WC run on SiGe2N4 [P2_1/m], (010) surface, 7.6 Å thin film (remark: doubtful: it includes the strain energy of another functional's geometry) finished: surface energy = 2.32 J m-2
r²SCAN run on half-Heusler yttrium platinum antimonide, (110) surface, 11.5 Å thin film finished: surface energy = 1.25 J m-2